InGaZnO4 (amorphous), O atom (bonded to 2 In and 1 Zn; 3.68 Å from the defect) at an O vacancy (charge 0; the missing O was bonded to 3 In; nearest metals In at 1.7 Å, In at 1.8 Å, In at 2.1 Å, Zn at 3.1 Å and In at 3.2 Å) by r2SCAN meta-GGA (remark: not checked against measurements; a learned potential made the glass; with the core hole its sign may differ) => initial-state O 1s binding energy relative to the average for oxygen in the defect-free film -0.60 eV, O 1s binding energy shift in the initial-state approximation, relative to the same atom without the defect -0.10 eV